[r²SCAN] SrMg7Ag5 (space group Imm2): interstitial electron count per f.u. = 0.10